Crystal & Symmetry & Case & Functional & Calculated minimum vertical band gap [eV] \\
\hline
Sc2GeTe & P63/mmc & (11-20) surface, 4.0 Å film & MS-PBEl & 0.533 \\